First-principles data

## polar orthorhombic (Pca21) ZrO2 with Tb on 12.5% of the cation sites and compensating vacancies on 3.12% of the O sites, stress-free, one quasi-random Zr28Tb4O62 cell
HSE06 on r2SCAN+rVV10 geometries results
remark: not checked against measurements; a more distorted form of the stress-free polar phase is lower; 4f levels left out
calculated E_gap (counting any defect levels): 4.99 eV

## amorphous In-Ga-Zn oxide (In:Ga:Zn = 2:2:1), random O atom, defect-free
r2SCAN with a full core hole results
remark: such values missed their lab check; a learned potential made the glass
O K-edge onset (σ = 0.25 Mb, 1 eV broadening, calibrated to expt. ZnO peak, avg. of 64 sites): 531.99 eV
O K-edge onset (σ = 0.25 Mb, 1 eV broadening, calibrated to expt. ZnO peak, min. of 64 sites): 530.84 eV
maximum O K-edge absorption onset over 64 sites (cross-section threshold 0.25 Mb, 1 eV broadening, calibrated to the measured ZnO peak): 533.35 eV
1σ width of the distribution of O K-edge absorption onset energies over 64 sites: 0.45 eV
mean O K-edge leading-edge position at 0.25 Mb for the 11 sites with 2 In and 1 Ga in the first coordination shell (1 eV broadening, calibrated to the experimental ZnO peak position): 531.72 eV
O K-edge XAS onset energy averaged over the 5 sites coordinated by 2 In, 1 Ga and 1 Zn (at a cross section of 0.25 Mb, broadened by 1 eV, aligned to the experimental ZnO peak): 532.24 eV

## gas-phase dissociation CoFCl(tmeda)⁻ (in loosely held pieces) → CoF(tmeda)⁻ (as loosely held pieces) + Cl, tmeda: tetramethylethylenediamine
ωB97M-V//ωB97X-D3(BJ) results
remark: not checked against measurements
fragmentation energy at 0 K: 5.10 eV

## interstitial O at the coincidence interface of IrAl(110) with O-terminated α-quartz SiO2(0001), minimum-energy interstitial site, 1 solute atom/1.27 nm², supercell matching 10:6 surface cells, rotation θ = 0°, ε(SiO2) = 1.4%, -0.6%
DFT (r2SCAN) results
remark: not checked against measurements; an idealized interface, with no sites tried inside the SiO2; the partner has distorted; may depend strongly on the coverage; the host has moments that may be an artifact
E_segr vs interstitial solute in bulk IrAl (<0 = bound): -4.02 eV

## initially uncovered monoclinic-phase WO3 (001) facet following adsorption of 5.5 HF per square nanometre, removal of one surface atom as H2O(g), 1.08 nm^2 surface supercell
rev-vdW-DF2//r2SCAN+rVV10 results
remark: not checked against measurements; an upper bound
energy cost of removal at the easiest site found, with any ligands abstracted from the surface: 1.09 eV

## fluorinated monoclinic HfO2(-111) surface (18.3 F/nm²), surface Hf atom (bonded to 4 F and 4 O; 2.2 Å below the adsorbate-free surface's top heavy atom) beside intact adsorbed NH3, adsorbate coverage of 0.76 per nm²
HSE06 ΔSCF on r2SCAN+rVV10 geometries results
remark: its lab check passed, but had no case like this; the surface is metastable, as it has a lower form; a bond of the surface opens; less sure for a transition metal in a compound
Hf 4f7/2 CLS relative to the substrate component: 1.10 eV

## amorphous Ga-Zn oxide (Ga:Zn = 5:1), O atom (bonded to 2 Ga and 1 Zn; 2.53 Å from the defect) at interstitial H (charge -1; as H on metal; nearest metals Zn at 1.7 Å, Ga at 1.7 Å, Ga at 2.6 Å, Ga at 2.6 Å and Ga at 3.3 Å)
DFT (r2SCAN) results
remark: not checked against measurements; a learned potential made the glass; usually not the lowest form at this charge; without the cell's charged background, about 0.2 eV higher per unit of positive charge; with the core hole its sign may differ
initial-state O 1s binding energy relative to the average for oxygen in the defect-free film: 0.34 eV
initial-state oxygen 1s core-electron binding energy minus that of the same atom without the defect: 0.15 eV

## H_i near the SiO2/Si0.5Ge0.5(001) interface, Si0.5Ge0.5 strained to Si, z = 0.6 Å into a-SiO2 (z = 0 at interface 1), nearest bonded atoms 2 Si at q = +1 and 1 Si at q = -1
TASK results
remark: one site in one model; its rebonding leaves an atom further out short of a bond; the same calculation in HSE06 missed its lab check
effective electron correlation energy, U_eff, of the defect in charge state 0: 0.03 eV